{"formula": "association complex formed by ScHBr₂ and BH₃ in the gas phase before they exchange ligands to yield ScH₂Br and BH₂Br", "case": "spin multiplicity 1", "xc": "ωB97X-D3(BJ)", "B-Br bond distance (bond that forms during the reaction) [Å]": 4.04, "B-Br Mayer bond order (bond formed by the reaction)": 0.00}